{"formula": "initially bare Si(100), with buckled dimers (p(2×2)), then modified (added HCl: 5.1 per nm²)", "case": "recoil ejection of Cl from the surface, kick along the outward normal to the Cl atom, which has 1 Cl-Si bond to the surface and is outermost, 1.18 nm² cell at 0 K", "xc": "r²SCAN", "remark": "this method missed its lab check on differences between elements' cohesive energies", "frozen-atom removal energy (to take neutral Cl far away with every atom frozen) [eV]": 4.19}